{"formula": "H-Si(110) surface with each top Si atom singly terminated", "case": "etch step (*Si)(*SiH)2Si• + COF2(g) → (*Si)(*SiH)2SiF + COF(g) (the dangling bond taking F from COF2), periodic slab with a lateral area of 1.25 nm²", "xc": "HSE06-D3(BJ)//r²SCAN+rVV10", "remark": "not checked against measurements", "energy of adsorption before reaction (negative = favourable) [eV]": -0.19, "relative energy of the separated products (separated reactants = 0) [eV]": -0.34, "ΔE_rxn from isolated reactants to adsorbed products (before desorption) [eV]": -0.49, "energy required to desorb the volatile reaction product [eV]": 0.15}
{"formula": "amorphous Ga-Zn oxide (Ga:Zn = 1:1)", "case": "O atom (bonded to 2 Ga and 1 Zn; 2.92 Å from the defect) at an O vacancy (charge 0; the missing O was bonded to 3 Ga; nearest metals Ga at 1.5 Å, Ga at 1.9 Å, Ga at 2.1 Å, Zn at 3.2 Å and Zn at 3.6 Å)", "xc": "r2SCAN", "remark": "not checked against measurements; a learned potential made the glass; includes a lasting rearrangement of the glass; with the core hole its sign may differ", "O 1s binding energy shift without final-state effects, relative to the O average in the defect-free film [eV]": 0.11, "O 1s BE shift (initial state only, same atom, defective minus pristine) [eV]": -0.34}